[DFT (r2SCAN)] LuLiSTe (11-20) surface in P3m1, d_slab = 6.1 Å: surface energy = 0.69 J/m²
[DFT (r2SCAN)] Zn2SeTe (110) surface in I-42d, d_slab = 18.6 Å: surface energy = 0.36 J/m²
[DFT (r2SCAN)] Ir2ZrSi, (001)-oriented slab, about 10 Å thick, orientation given in the ordered crystal's axes, with ruthenium in place of the outermost iridium: work function = 3.50 eV
[r2SCAN+D3(BJ)] AlGaInSb3 in P2, Ti at the In position, sublattice concentration 1/4: substitution energy = 0.82 eV
[DFT (PBEsol)] Pt2Ag5, (100) film, about 9 Å thick ({310} on the underlying cubic axes), with Au for the outermost Ag (remark: doubtful): density of states within about 0.2 eV of the Fermi level = 0.351 states/eV per atom
[vdW-DF-cx] FeNbSe2 in P2_1/c, Mn at the Fe position, sublattice concentration 1/8: density of states within about 0.4 eV of the Fermi level = 0.551 states/eV per atom, spin polarisation near the Fermi level = -12.26 %, net spin moment of the cell = 14.24 μB, largest spin moment on one atom = 2.558 μB
[optB88-vdW] MnAlTe4 in P2/m, sheet, 1 layer: spin polarisation near the Fermi level = 16.15 %, largest spin moment on one atom = 2.990 μB
[DFT (PBEsol)] ZnIr3 in P-6m2, neutral Ir monovacancy (next to 9 Ir and 3 Zn), 36-atom supercell: density of states within about 0.4 eV of the Fermi level = 0.989 states/eV per atom
[PBEsol+DMFT] AuCo4Ru4 in I4/mmm: calculated band gap = 0.00 eV
[MEAM (force field)] CoFe5Mn2 in I4mm (remark: without LO-TO splitting): highest zone-center phonon = 273 cm⁻¹
[r2SCAN+SOC] InCaGe in P6_3/mmc: formation energy = -0.53 eV per atom
[DFT-LDA] CsLiTeCl6 in P312: electron effective mass = 1.76 electron masses